When Cr on B's site in BN (F-43m) (charge +1, spin 1, about Td symmetry, nucleus: B with 4 N at 1.56 to 1.57 Å, 4.43 Å from the atom with the most spin, mean of 12 alike) is calculated with HSE (remark: in a test radical the isotropic part was over 25% off the all-electron value), the smallest-magnitude ¹¹B A-tensor principal component is -0.26 MHz, the intermediate-magnitude principal value of A(¹¹B) is -0.32 MHz, the largest-magnitude principal value of the ¹¹B hyperfine tensor is 0.54 MHz and the core spin-polarisation contribution to the ¹¹B Fermi contact term is 0.00 MHz.